First-principles data

| formula | symmetry | case | functional | remark | formation energy per atom [eV per atom] |
|---|---|---|---|---|---|
| In2 N5 Sc3 | I4/mmm, tetragonal | - | PET-MAD-S 1.6 (machine-learned potential) | - | -1.29 |
| Mg1 O8 Sn2 Zn3 | R-3m, rhombohedral | - | r2SCAN+D3(BJ)-ATM | - | -1.86 |
| 2H-NbSe2 | P63/mmc | sheet, 1 layer | r2SCAN+D3(BJ) | - | -0.89 |
| Bi2Sb2Se3Te3 | Pm | - | PBE | - | -0.24 |
| Hg1 Pt2 Si4 Zn1 | P-3m1, trigonal | - | SevenNet-l3i5 (machine-learned potential) | - | -0.25 |
| Zr2TaRuO8 | Imm2 | - | PBEsol | - | -2.72 |
| Ba3 Nb2 O9 Sr1 | P-3m1, trigonal | - | MACE-MPA-0+D3(BJ) (machine-learned potential) | - | -3.05 |
| Au1 Ga1 | Pnma, orthorhombic | - | PBEsol | - | -0.25 |
| C1 N5 Nb2 Ta4 | Pm, monoclinic | - | PBEsol | - | -1.41 |
| SnPb3Se4 | Pm-3m | - | LDA | - | -0.50 |
| C4 Nb3 Zr1 | R-3m, rhombohedral | - | PBE | doubtful: it includes the strain energy of another functional's geometry | -0.70 |
| Mo1 Se4 Ta1 | Cm, monoclinic | - | r2SCAN+rVV10 | doubtful: it includes the strain energy of another functional's geometry | -0.83 |
| Mo1 Nb1 S4 | C2/m, monoclinic | - | SevenNet-l3i5 (machine-learned potential) | doubtful: it includes the strain energy of another functional's geometry | -0.91 |
| Si2CGe | R3m | - | r²SCAN | - | 0.34 |
| Hf1 Mo1 N2 | P-6m2, hexagonal | - | PET-OMAD-S (machine-learned potential) | - | -1.08 |
| Ni1 Pd2 Si8 Ti5 | Pm, monoclinic | - | PBE | - | -0.55 |